At the DFT (r2SCAN) level, a Ga vacancy with added H near the interface of Al2O3 on GaN(0001) (0.8 Å into the GaN from interface 1, the Ga face, (0001), of GaN against Al2O3) (remark: one site in one model; a metastable level in HSE06; includes a wider rearrangement of the stack; the same calculation in HSE06 missed its lab check) shows a (+2/+1) charge transition level above the VBM of GaN of 2.02 eV.
At the DFT (r2SCAN) level, a Ga vacancy near the Al2SiO5/GaN(0001) interface (1.5 Å into the GaN from interface 2, the N face, (000-1), of GaN against Al2SiO5, at a site bonded to 4 N) (remark: one site in one model; one charge is only metastable; the defect moves or rebonds away from this site; includes a wider rearrangement of the stack; not converged with the cell's size; the same calculation in HSE06 missed its lab check) shows a (+4/+3) charge transition level above the VBM of GaN of -0.03 eV.